Calculated properties

rearranged form of amorphous HfO2 with F, then modified (O replaced by 2 F: 1.7 per nm²), recoil ejection of HfF from the surface, 18.64 eV recoil of HfF as a whole along the outward surface normal, with 5 Hf-O and 2 Hf-F bonds to the surface and Hf 3.35 Å below the highest atom, 1.19 nm² cell, 0 K, single trajectory by r²SCAN molecular dynamics (remark: may be off, as the trajectory didn't conserve energy well; a learned potential made the glass) → gain in potential energy (at 119.86 fs) 10.39 eV, gain in potential energy (at 146.58 fs) 10.88 eV, gain in potential energy (at 176.03 fs) 11.66 eV, gain in potential energy (at 203.44 fs) 11.41 eV, gain in potential energy (at 235.34 fs) 12.17 eV, gain in potential energy (at 267.12 fs) 11.73 eV